Simulation summary

PBEsol predicts that Al substituting for Si (site 2 of 2) in GeSi5N8 [I-4] (1 in 20) has a total magnetization of the cell of 1 μ_B and a largest single-site spin moment (m<sub>max</sub>) of 0.048 μ_B. PBE gives Si<sub>As</sub> in CaAs<sub>2</sub>O<sub>6</sub> [P-31m] (1 in 6) a total magnetization of the cell of 1 μ_B and a largest single-site spin moment (m<sub>max</sub>) of 0.109 μ_B.